| compound | symmetry | system | functional | E_surf [J/m^2] |
|---|---|---|---|---|
| clinoenstatite-type MgGeO3 | - | (001)-oriented surface, terminated by O over 2 O | r2SCAN meta-GGA | 1.43 |
| Zr3Te4 | C2/m | (20-1)-oriented surface, terminated by Te over Te and Zr | r2SCAN+rVV10 | 0.41 |
| Fe2Pd3Au | P4/mmm | (100)-oriented surface, terminated by a half-occupied layer of Fe2Au over 3 Pd | r2SCAN meta-GGA | 1.70 |
| HfSe3 | Cmcm | (130) surface, ending in Se over Se and HfSe | r2SCAN+rVV10 | 0.32 |